Simulation summary

Q: What does B2GP-PLYP-D3(BJ)//ωB97X-D3(BJ) give for the gas-phase dissociative electron attachment e⁻ + SiH2Ph → SiH2⁻ + Ph (remark: not checked against measurements)?
A: The thermochemical threshold E_th(0 K) is 2.32 eV.

Task: estimate the DFT (r2SCAN) result for Ti replacing Hf near the interface of an amorphous HfO2 layer on amorphous SiO2 (distance to interface 2 = 0.4 Å, in a-HfO2, O coordination number 7) (remark: one site in one model; a metastable level in HSE06; the glass itself may hold the carrier; not converged with the cell's size; the same calculation in HSE06 missed its lab check).
Answer: -1/-2 trap level above the valence band edge of amorphous HfO2 3.92 eV

Q: What does r²SCAN-D4//ωB97X-D3(BJ) give for the gas-phase dissociative electron attachment e⁻ + SiH3(SiMe3) → SiH2(SiMe3) + H⁻ (remark: not checked against measurements)?
A: The thermochemical threshold E_th(0 K) is 2.88 eV.

Q: What does r²SCAN + T-matrix and Boltzmann transport give for a Ru substitutional on B (RuB) in zinc-blende BP (1×10²⁰ cm⁻³ of defects in the +1 charge state, neglecting phonon-carrier scattering) (remark: this method missed its lab check on dopants that give free carriers)?
A: The average rate of phonon scattering by defects at 1.5 THz is 0.40 ns⁻¹, the average rate of phonon scattering by defects at 2 THz is 1.6 ns⁻¹, the average rate of phonon scattering by defects at 3 THz is 24 ns⁻¹, the average rate of phonon scattering by defects at 4 THz is 630 ns⁻¹, the average rate of phonon scattering by defects at 6 THz is 63 ns⁻¹ and the average rate of phonon scattering by defects at 8 THz is 110 ns⁻¹.

Q: What does hybrid DFT (HSE06) give for Mo2CoB2 (Immm) (r2SCAN structure, axes a < b < c)?
A: The specific Sharvin conductance, (111) plane is 0.731 ×10¹⁵ S/m².

Task: estimate the r²SCAN-D4//ωB97X-D3(BJ) result for the gas-phase dissociative electron attachment e⁻ + SnF4(CO) → SnF3(CO) + F⁻ (remark: not checked against measurements).
Answer: thermochemical threshold E_th(0 K) 1.33 eV

Q: What does r²SCAN+rVV10 give for the reaction HfCp(NMe2)3 → Hf(C5H5)(NMe2)2* + NMe2* (HfCp(NMe2)3 = (cyclopentadienyl)tris(dimethylamido)hafnium) at a full inhibitor layer of ethanethiol (bound by EtSH → C2H5S* + ½ H2; 6.1 per nm²) on pristine W(110) (simulation cell cross-section 1.48 nm²) (remark: not checked against measurements; from a constrained structure, not a true saddle)?
A: The transition-state energy referenced to the reactants at infinite separation is 4.99 eV, the energy barrier with respect to the adsorbed state is 5.50 eV and the change in transition-state energy on inhibition, inhibited minus uninhibited, most favourable site on each surface is 7.96 eV.

Task: estimate the DFT (LDA) result for a 5-layer stack of WS2 in AbA BaB AcA CbC BcB stacking (sites lettered from the bottom, anions in capitals) (remark: not checked against measurements).
Answer: lattice constant set equal to that of the freestanding monolayer 3.131 Å, electrostatic potential difference (vacuum above minus vacuum below) -157.9 mV and vertical electric polarisation P_2D (upwards taken as positive) -1.398 pC/m

Task: estimate the RPBE//r²SCAN+rVV10 result for the reaction P(SiH3)3(g) → P(SiH3)2* + SiH3* (dissociative adsorption) at two bonded surface atoms (bare Ge and bare Ge) on otherwise hydrogen-terminated Ge(110) surface (periodic surface cell, 1.36 nm²) (remark: not checked against measurements).
Answer: precursor-state adsorption energy before reaction (negative = bound) 0.21 eV and E_rxn (product vs. separated reactants) -0.10 eV

Q: What does PBE0-D3(BJ)//ωB97X-D3(BJ) give for the gas-phase dissociative electron attachment e⁻ + Hf(CH2tBu)Cl3 → Hf(CH2tBu)Cl2⁻ + Cl (remark: not checked against measurements)?
A: The thermochemical threshold E_th(0 K) is 4.42 eV.

Q: What does hybrid DFT (HSE06) give for migration of the Ni interstitial in wurtzite GaN (path: the lowest for long-range travel within one plane, charge +2) (remark: not checked against measurements)?
A: The E_m is 1.82 eV.

Q: What does ωB97M-V//ωB97X-D3(BJ) give for gaseous Mo(C6H6)(CO) (name: (benzene)(carbonyl)molybdenum)?
A: The energy of the relaxed cation relative to the cation at the neutral geometry is -0.20 eV and the change in anion energy upon geometry optimization from the neutral structure is -0.14 eV.

Task: estimate the a collision-limit estimate on ωB97M(2)//PBE0-D3(BJ) with Lindemann falloff result for the gas-phase reaction SiCl(CH3)3 → SiCl(CH2)(CH3)2 + H (remark: not checked against measurements).
Answer: upper-limit log10 k (k in s⁻¹) at 300 °C with 100 Pa of N2 as bath gas -21.5

Q: What does DFT (r2SCAN) give for Al at the Σ7 (321)[-111] symmetric tilt grain boundary in bcc Mo (solute on the Mo site 0.8 Å away from the interface plane, boundary area of 0.93 nm² per solute atom) (remark: this method missed its lab check)?
A: The solute segregation energy, referenced to a substitutional site in bulk Mo (negative values favour segregation) is -0.12 eV.

Q: What does PBE0-D3(BJ) give for the gas-phase reaction BBr3(NHMe2) → BBr3 + HNMe2 (remark: this method missed its lab check)?
A: The bond dissociation enthalpy at 298 K is 144.1 kJ/mol and the reaction entropy ΔS_r (298 K, 1 bar) is 176 J/(mol K).

Task: estimate the hybrid DFT (HSE06) result for Ga on Zn's site next to a vacancy of O in InGaZnO4 (P2/m) (with its cations ordered, on the O site with 2 Ga + 2 Zn neighbours at a mean 1.99 Å, net spin 1 μB at charge +2 and 0 μB at charge +1, in a metastable form at charge +2) (remark: one charge is never the lowest (negative U); the pair isn't bound at some charges).
Answer: (+2/+1) charge transition level above the VBM 1.63 eV and (+2/+1) charge transition level below the CBM 1.39 eV

Q: What does HISS give for Al on La's site in hexagonal La2O3 (P-3m1) (net spin 0 μB at charge 0 and 1 μB at charge -1) (remark: depends on the cell's size; the host also self-traps holes; such values missed their lab check)?
A: The vertical emission energy for radiative hole capture at charge state -1 is 4.36 eV.

Task: estimate the rev-vdW-DF2 result for the band of the symmetric N-H stretch of hydrogen-bonded NH2 bonded to Si (one mode per cell) at the reacting site after the step N-H* + HfCp(NMe2)3 → N-Hf(C5H5)(NMe2)2* + HNMe2 on β-Si3N4(0001) surface terminated with 6.0 NH2 and 6.0 NH per nm² (supercell cross-section 1.5 nm²) (remark: such values missed their lab check in r2SCAN+rVV10; the product may have lower forms).
Answer: harmonic vibrational frequency 3325 1/cm

Task: estimate the DFT (r2SCAN) result for a Zn atom (bonded to 5 O at 1.98 to 2.35 Å) in amorphous 1:3:6 indium-gallium-zinc oxide (quenched sample no. 3, free of defects) (remark: such values missed their lab check; a learned potential made the glass).
Answer: zinc-67 quadrupolar coupling C_Q 29.3 MHz and electric field gradient asymmetry parameter 0.60

Task: estimate the PBE0-D3(BJ)//ωB97X-D3(BJ) result for gaseous WF5(NCO) (name: pentafluoro(isocyanato)tungsten) (remark: not checked against measurements).
Answer: vertical IP 12.29 eV, first adiabatic ionization energy 11.29 eV, VEA 2.82 eV, adiabatic EA 3.17 eV and negative-ion vertical detachment energy 3.73 eV

Task: estimate the hybrid DFT (HSE06) result for Si on Ga's site next to a vacancy of Ga in β-Ga2O3 (C2/m) (charge -1, spin 1/2, on the Ga site with 4 O at a mean 1.84 Å and the Ga site with 4 O at a mean 1.84 Å, about Cs symmetry, nucleus: O with 3 Ga at 2.01 to 2.07 Å, with the most spin) (remark: this charge is never the stable one).
Answer: ¹⁷O HFC principal value A_ii (lowest in magnitude) 76.7 MHz, ¹⁷O HFC principal value A_ii (second largest in magnitude) 77.3 MHz, ¹⁷O A-tensor eigenvalue of largest magnitude -307 MHz and core contribution to the ¹⁷O Fermi contact term 110 MHz

Q: What does r²SCAN+rVV10 give for H2O adsorbed on a full inhibitor layer of ethanol (bound by EtOH → C2H5O* + ½ H2; 4.7 per nm²) on pristine Cu(111) (simulation cell cross-section 1.48 nm²) (remark: includes a rearrangement of the surface)?
A: The change in surface dipole moment per simulation cell upon adsorption (positive when its positive end faces outward) is -0.13 e Å, the work function change upon adsorption is 0.16 eV, the ΔE_ZPE of adsorption is 0.10 eV and the harmonic entropy change of adsorption, ΔS_ads(250 °C, 1 bar) is -161 J/(mol K).

Task: estimate the r²SCAN+rVV10 result for imidazole adsorbed on hydroxylated anatase TiO2(001), with 4.7 terminal OH per nm² (coverage 0.78 × 10¹⁴ cm⁻², molecular state) (remark: the real surface's reconstruction is left out).
Answer: surface deformation energy 0.62 eV, adsorbate strain energy (distortion/interaction analysis) 0.04 eV, adsorbate-surface interaction energy E_int at the adsorbed geometry -1.85 eV and nonlocal correlation contribution to the adsorption energy (dispersion) -0.31 eV

Task: estimate the DFT (PBEsol) result for polar Pca2₁ HfO2 containing Ca on 3.12% of cation sites together with compensating O-site vacancies on 1.56% of O sites (+1% biaxial strain relative to the polar phase's (001) plane, lowest-energy orientation for this phase, one Hf31CaO63 SQS cell) (remark: not checked against measurements).
Answer: smallest pseudocubic lattice constant 4.999 Å, intermediate axis length of the pseudocubic unit cell 5.071 Å and longest pseudocubic axis 5.285 Å